First-principles data

At the transition-state theory on r²SCAN+rVV10 level, WF6 adsorbed on a full inhibitor layer of butanethiol (bound by BuSH → C4H9S* + ½ H2; 5.6 per nm²) on bare TiN(100) surface (A = 1.78 nm² per cell) (remark: not checked against measurements; its electronic state is in doubt; the reference layer relaxed to a lower form; with estimated vibrations) shows an Arrhenius activation energy for molecular desorption (400 °C) of 0.33 eV, a log10 of the pre-exponential factor for molecular desorption in s⁻¹ at 400 °C of 15.5, a base-10 logarithm of the rate constant for desorption of the intact molecule in s⁻¹ at 250 °C of 12.2 and a base-10 logarithm of the rate constant for desorption of the intact molecule in s⁻¹ at 400 °C of 13.0.